Calculations on an oxygen vacancy defect next to fluorine on the oxygen site in hexagonal lanthanum sesquioxide (P-3m1) (ground-state configuration in each charge state) with r2SCAN (remark: the spin is unsure; one charge would lose its carrier to a band; not checked against measurements) yield a (2-/3-) level relative to the valence band maximum of 4.33 eV, a linear pressure coefficient of ε(-2/-3) − E_VBM of 21 meV/GPa and a shift per unit pressure of the (-2/-3) trap depth measured from the conduction band edge, E_C − E_T of -20 meV/GPa.
Calculations on silicon on the cadmium site in ordered Mg0.75Cd0.25Te (P-43m) (alloy with ordered site occupancies) with DD-RSH-CAM (remark: spin-orbit coupling matters here, and is left out) yield a (2+/+) level relative to the valence band maximum of 1.52 eV, a (2+/+) level's depth below the conduction band minimum of 1.83 eV, a (+/0) level relative to the valence band maximum of 1.77 eV, a (+/0) level's depth below the conduction band minimum of 1.59 eV, a (0/-) level relative to the valence band maximum of 3.07 eV and a (0/-) level's depth below the conduction band minimum of 0.28 eV.
With r2SCAN, we obtain for a tungsten interstitial in monoclinic hafnium(IV) oxide (spin-polarized, total moment 0 μB at charge state +2 and 1 μB at charge state +1) (remark: this method missed its lab check) a (2+/+) level relative to the valence band maximum of 3.09 eV and a (2+/+) level's depth below the conduction band minimum of 1.50 eV.
Calculations on a chlorine interstitial in ordered AlSb0.5As0.5 (P-4m2) (alloy with ordered site occupancies) with DD-RSH-CAM (remark: a lower state may be missing; spin-orbit coupling matters here, and is left out; this method missed its lab check) yield a (+/-) level relative to the valence band maximum of 0.57 eV and a (+/-) level's depth below the conduction band minimum of 0.85 eV.
Calculations on zirconium on the gallium site next to nitrogen on the oxygen site in beta-gallium sesquioxide (ground-state configuration in each charge state) with r2SCAN (remark: the pair may not be bound; its two charges lie on unlike sites or axes; not checked against measurements) yield a (+/0) level relative to the valence band maximum of 0.96 eV, a linear pressure coefficient of ε(+1/0) − E_VBM of 5 meV/GPa and a shift per unit pressure of the (+1/0) trap depth measured from the conduction band edge, E_C − E_T of 40 meV/GPa.
With r2SCAN, we obtain for manganese on the gallium site next to calcium on the gallium site in wurtzite gallium mononitride (ground-state configuration in each charge state) (remark: not checked against measurements) a (0/-) level relative to the valence band maximum of 1.30 eV, a linear pressure coefficient of ε(0/-1) − E_VBM of 13 meV/GPa and a shift per unit pressure of the (0/-1) trap depth measured from the conduction band edge, E_C − E_T of 23 meV/GPa.
With DD-RSH-CAM, we obtain for niobium on the zirconium site in zirconium(IV) oxide (ZrO2) (Pca2_1) (remark: less sure for a partly filled d or f shell; the carriers may be the host's own; a charge may not be stable; this method missed its lab check) a (-/4-) level relative to the valence band maximum of 5.90 eV and a (-/4-) level's depth below the conduction band minimum of 0.58 eV.
With HSE06, we obtain for a nickel interstitial in α-aluminum(III) oxide (R-3c) (spin-polarized, total moment 1 μB at charge state +1 and 0 μB at charge state 0) a (+/0) level relative to the valence band maximum of 6.22 eV and a (+/0) level's depth below the conduction band minimum of 1.90 eV.
Calculations on carbon on the strontium site in Aurivillius-phase strontium bismuth tantalum oxide (Cmc2_1) with r2SCAN with HSE06 band edges (remark: the host's gap is unsure) yield a (2+/0) level relative to the valence band maximum of 3.27 eV and a (2+/0) level's depth below the conduction band minimum of 0.50 eV.
Calculations on barium on the molybdenum site in 2H-molybdenum(IV) selenide (P6_3/mmc) with DD-RSH-CAM (remark: not converged with the cell's size; a charge may not be stable) yield a (+/0) level relative to the valence band maximum of 0.10 eV, a (+/0) level's depth below the conduction band minimum of 1.29 eV, a (0/-) level relative to the valence band maximum of 0.28 eV and a (0/-) level's depth below the conduction band minimum of 1.10 eV.
With r2SCAN with HSE06 band edges, we obtain for Se on O's site in B-Nb2O5 (C2/c) (on the 8f site with 2 Nb neighbours at a mean 1.94 Å) (remark: an unsure finite-size correction; a charge may not be stable; the host's gap is unsure) a (6+/5+) level relative to the valence band maximum of 2.35 eV and a (6+/5+) level's depth below the conduction band minimum of 1.71 eV.
Calculations on an oxygen interstitial next to a silicon antisite on the carbon site in 4H-carborundum (P6_3mc) (at the k site of C, total magnetic moment 1 μ_B for q = +3 and 0 μ_B for q = +2) with HSE06 (remark: one charge is never the lowest (negative U)) yield a (3+/2+) level relative to the valence band maximum of 0.09 eV and a (3+/2+) level's depth below the conduction band minimum of 3.05 eV.